Formula, Symmetry, Theory, Result
Ca₂Pd₂Ag, Immm, r2SCAN, E_form -0.61 eV per atom
NdGa2Al2, I4/mmm, r2SCAN, V/N 19.6 Å^3/atom
AgScP₂S₆, P3̄1c, PBE, E_form -0.67 eV per atom
Eu₂BN₂I, R3̄m, r2SCAN, V/N 22.3 Å^3/atom
Ho₃HfN₄, Pm3̄m, r2SCAN, mass per unit volume 11.26 g/cm^3; total DOS at the Fermi energy 0.13 per eV per atom
HfTiSe4, P2/m, r²SCAN+rVV10, total magnetic moment per atom 0.00 μB per atom
WFe₄CoAl₄, P4/m, r2SCAN, mass per unit volume 8.11 g/cm^3; energy of cohesion 4.78 eV per atom; total DOS at the Fermi energy 0.282 per eV per atom
hP16-tungsten triboride, -, r2SCAN, V/N 9.2 Å^3/atom
A15 Ti₃Pd, -, r2SCAN, V/N 16.1 Å^3/atom
CoPdSb₄, P2/m, r2SCAN, E_form -0.23 eV per atom
Heusler Ru₂NbGa, Fm3̄m, r2SCAN, mass per unit volume 10.38 g/cm^3; energy relative to the most stable decomposition products -202 meV per atom; energy of cohesion 6.04 eV per atom; total DOS at the Fermi energy 0.044 per eV per atom
Na₂Li₃AuS₃, Aem2, r2SCAN, mass per unit volume 3.47 g/cm^3; energy relative to the most stable decomposition products 58 meV per atom; energy of cohesion 3.31 eV per atom
CsSn₂I₅, Cmmm, "r²SCAN, of the electrons alone, at long wavelengths", n 2.902; birefringence Δn 0.617
OsP, Pnma, r²SCAN+rVV10, V/N 13.9 Å^3/atom
CsSn₂IrS₆, C2/m, PBE, V/N 30.5 Å^3/atom
CoTeSe, P2₁/c, r2SCAN, V/N 19.9 Å^3/atom
lithium bismuthate, R3c, r2SCAN, total magnetic moment per atom 0.00 μB per atom
Sc₂Fe₃Rh, R3̄m, r2SCAN, V/N 15.3 Å^3/atom
CsTi₂Po₂O, P4/mmm, r2SCAN, mass per unit volume 6.75 g/cm^3; energy relative to the most stable decomposition products 26 meV per atom; energy of cohesion 4.36 eV per atom; total DOS at the Fermi energy 0.13 per eV per atom
Ac₂Fe₂O₃Se₂, I4/mmm, r2SCAN, V/N 18.4 Å^3/atom
Li2SrTe2, P-3m1, DD-r²SCANH with spin-orbit coupling, calculated band gap 3.54 eV
In3Hf4Ta3O20, P21, r²SCANh, V/N 11.4 Å^3/atom
Li3CoNbO5, P1, r²SCAN+U, maximum atomic magnetic moment μ_max 2.58 Bohr magnetons; magnetisation μ0M 0.00 T; energy gain of the FM state over the most stable alternative spin configuration -26 meV per magnetic atom
LaCdSn, P6₃/mmc, PBE, total magnetic moment per atom 0.00 μB per atom
Ru₃Ga₂Ge₃, P4̄n2, r2SCAN, E_form -0.36 eV per atom
Mn₄CrSe₅, C222₁, a test of r²SCAN's magnetic order (no splitting calculated), HSE06 mean altermagnetic band splitting 0.000 eV
cotunnite strontium difluoride, -, r2SCAN, total magnetic moment per atom 0.00 μB per atom
NaSbO2, I-4, PBE, E_form -1.39 eV per atom
Li₃CaCuN₂, Imma, HSE06, E_form -0.45 eV per atom
Ba₂Sr₂Fe₄O₉, P4/mmm, r2SCAN, total magnetic moment per atom 0.00 μB per atom
Cs₂LaIO₆, R3̄m, r²SCAN+rVV10, mass per unit volume 5.71 g/cm^3; energy relative to the most stable decomposition products 19 meV per atom; energy of cohesion 4.28 eV per atom
NiAl₂, P6̄2m, r2SCAN, E_form -0.44 eV per atom